{"compound": "CH3CNCH3 on Ni/Si-terminated NiSi(111)", "method": "rev-vdW-DF2", "smallest bond length between C of the adsorbate and Si of the surface [angstrom]": 1.91, "smallest bond length between N of the adsorbate and Si of the surface [angstrom]": 1.84, "d(C–C) in the adsorbate [angstrom]": 1.50, "longest C-N bond length in the adsorbate [angstrom]": 1.47}
{"compound": "gaseous RhCp(C2H4)", "system": "name: (cyclopentadienyl)(ethylene)rhodium", "method": "ωB97M-V//ωB97X-D3(BJ)", "remark": "not checked against measurements", "ionisation energy (vertical) [eV]": 6.96, "AIE [eV]": 6.59, "E(neutral) − E(anion) with both at the neutral equilibrium geometry [eV]": 0.55, "EA_ad [eV]": 1.05, "vertical detachment energy of the anion [eV]": 1.42}
{"compound": "*NH2 → *NH + *H over Rh(111)", "method": "RPBE//rev-vdW-DF2", "intrinsic activation energy of the surface step, from the adsorbed reactant [eV]": 1.01}
{"compound": "an adlayer of atomic Cl on Si-terminated TaSi2(10-12)", "system": "1.53 nm² cell", "method": "RPBE//rev-vdW-DF2", "remark": "not checked against measurements; the surface itself rearranges; at best metastable in rev-vdW-DF2; may be far too high, as forms that rebuild the surface were set aside", "average formation energy per adsorbate with respect to Cl2 gas, 12.4 adsorbates/nm² [eV]": -1.09}
{"compound": "GaN (hexagonal, P63mc) with 2.78% Zn occupancy on the Ga site (1.2×10²¹ cm⁻³)", "system": "periodic array of neutral dopants, at the undoped r2SCAN lattice, no spin-orbit coupling", "method": "DFT-r2SCAN", "remark": "not checked against measurements", "Fermi energy measured down from the top of the valence band in the dopant-free host with as many holes and a uniform neutralizing background [eV]": 0.159}
{"compound": "lone tantalum adatom on suspended monolayer 1H-WSe2 with one W vacancy and its entire first Se coordination shell of six atoms also vacant", "system": "at the transition state for passing through", "method": "r²SCAN+rVV10", "atom-to-midplane distance of the sheet [angstrom]": 0.43, "Bader charge on the Ta atom [e]": 0.87, "Hirshfeld moment on Ta [μB]": 0.18, "total spin moment M_tot [μB]": 1, "d_min(Ta–W) [angstrom]": 2.93, "energy cost of deforming the sheet [eV]": 1.71}
{"compound": "aqueous equilibrium [PbF3]⁻ + F⁻ ⇌ [PbF4]²⁻", "method": "DLPNO-CCSD(T)/CBS//B3LYP-D4 plus ωB97M-V/SMD solvation with no outer waters", "remark": "the same calculation in ωB97M-V/SMD missed its lab check; the method's mean absolute error on like measurements is 9.5 log units", "log K for binding at 25 °C": 0.8}
{"compound": "thermal ALD CoSi (substrate: CoSi(100), termination: Co/Si, pulse order: Co(iPr-dad)2, SiH3N(CH3)2)", "system": "doses: 10 Pa for 2 s then 100 Pa for 10 s, with 5 s purges, iPr-dad: 1,4-diisopropyl-1,4-diazabutadiene", "method": "a mean-field microkinetic model on rev-vdW-DF2 (worse than guessing on published processes)", "remark": "this model missed its lab check; growth from the precursor alone may be false; the model has no sink for the precursor's carbon, so any that stays limits growth; no growth of CoSi, with solid Si3N4 favoured; that may be false, as this functional puts deposition too far uphill; not yet steady", "net Co GPC at 100 °C [atoms/nm²]": 0.010, "net Si GPC at 100 °C [atoms/nm²]": 0.020}